Calculated properties

When Ba3Ga2GeSi in Imm2 is calculated with r²SCAN, the reflectance (λ = 450 nm) is 44 %, the reflectance (λ = 550 nm) is 41 %, the reflectance (λ = 633 nm) is 42 % and the reflectance (λ = 650 nm) is 43 %.

We ran r²SCAN on hexagonal Sc3IrIn3Sn2 intermetallic in P-62m and found that its reflectance (λ = 450 nm) is 54 %, its reflectance (λ = 550 nm) is 48 %, its reflectance (λ = 633 nm) is 47 % and its reflectance (λ = 650 nm) is 48 %.

We ran r²SCAN on rhombohedral lithium palladium phosphide (Li2Pd3P) in R-3m and found that its reflectance (λ = 450 nm) is 45 %, its reflectance (λ = 550 nm) is 47 %, its reflectance (λ = 633 nm) is 40 % and its reflectance (λ = 650 nm) is 40 %.

We ran r²SCAN on cubic sodium gold oxide (Na6Au2O) in Fm-3m and found that its reflectance (λ = 450 nm) is 21 %, its reflectance (λ = 550 nm) is 14 %, its reflectance (λ = 633 nm) is 41 % and its reflectance (λ = 650 nm) is 46 %.

We ran r²SCAN on tetragonal Rh2BaB2N in I4/mmm and found that its reflectance (λ = 450 nm) is 48 %, its reflectance (λ = 550 nm) is 44 %, its reflectance (λ = 633 nm) is 40 % and its reflectance (λ = 650 nm) is 40 %.

We ran r²SCAN on hexagonal calcium platinum germanide (Ca10Pt7Ge3) in P6_3/mcm and found that its reflectance (λ = 450 nm) is 37 %, its reflectance (λ = 550 nm) is 54 %, its reflectance (λ = 633 nm) is 58 % and its reflectance (λ = 650 nm) is 58 %.

When tetragonal Zr12AlSn3 intermetallic in P4/mmm is calculated with r²SCAN, the reflectance (λ = 450 nm) is 55 %, the reflectance (λ = 550 nm) is 52 %, the reflectance (λ = 633 nm) is 53 % and the reflectance (λ = 650 nm) is 55 %.

We ran r²SCAN on tetragonal calcium palladium indium germanide (Ca2Pd3InGe4) in P-4m2 and found that its reflectance (λ = 450 nm) is 36 %, its reflectance (λ = 550 nm) is 47 %, its reflectance (λ = 633 nm) is 59 % and its reflectance (λ = 650 nm) is 61 %.

When hexagonal SmPdZn intermetallic in P-62m is calculated with r²SCAN, the reflectance (λ = 450 nm) is 47 %, the reflectance (λ = 550 nm) is 54 %, the reflectance (λ = 633 nm) is 56 % and the reflectance (λ = 650 nm) is 58 %.

We ran r²SCAN on tetragonal TiVGa intermetallic in P4/nmm and found that its reflectance (λ = 450 nm) is 51 %, its reflectance (λ = 550 nm) is 55 %, its reflectance (λ = 633 nm) is 57 % and its reflectance (λ = 650 nm) is 57 %.

We ran r²SCAN on tetragonal Ir2PdZn9 intermetallic in P4/mmm and found that its reflectance (λ = 450 nm) is 40 %, its reflectance (λ = 550 nm) is 54 %, its reflectance (λ = 633 nm) is 71 % and its reflectance (λ = 650 nm) is 73 %.

We ran r²SCAN on tetragonal Zr2CrZn intermetallic in P4/mmm and found that its reflectance (λ = 450 nm) is 50 %, its reflectance (λ = 550 nm) is 52 %, its reflectance (λ = 633 nm) is 54 % and its reflectance (λ = 650 nm) is 55 %.

We ran r²SCAN on tetragonal Au4In3Sn intermetallic in I4/mmm and found that its reflectance (λ = 450 nm) is 86 %, its reflectance (λ = 550 nm) is 85 %, its reflectance (λ = 633 nm) is 82 % and its reflectance (λ = 650 nm) is 82 %.

When rhombohedral TiMo6 intermetallic in R-3m is calculated with r²SCAN, the reflectance (λ = 450 nm) is 58 %, the reflectance (λ = 550 nm) is 61 %, the reflectance (λ = 633 nm) is 62 % and the reflectance (λ = 650 nm) is 63 %.

When Y2RuPt3Al4 in P-4m2 is calculated with r²SCAN, the reflectance (λ = 450 nm) is 56 %, the reflectance (λ = 550 nm) is 56 %, the reflectance (λ = 633 nm) is 56 % and the reflectance (λ = 650 nm) is 56 %.

When hexagonal Ca5Al5Bi intermetallic in P-6m2 is calculated with r²SCAN, the reflectance (λ = 450 nm) is 56 %, the reflectance (λ = 550 nm) is 54 %, the reflectance (λ = 633 nm) is 58 % and the reflectance (λ = 650 nm) is 58 %.